Computed values

CrO6Pb2Zr (space group Pmm2) | PBE+U | atomic volume 13.9 A^3/atom
HfNb2O8W (space group Pmmm) | MACE-MPA-0 (machine-learned potential) (remark: doubtful: it relaxed to a cell whose proportions differ from the given one's by over 8%) | frequency of the lowest Γ-point optical mode (negative values denote imaginary frequencies) -54.38 cm⁻¹
AlN4Y3 (space group Cm) | optB88-vdW | calculated minimum direct energy gap 1.823 eV
ordered AlSe0.75S0.25 (space group P3m1) | PBE+D3(BJ) | ΔH_f -0.71 eV atom⁻¹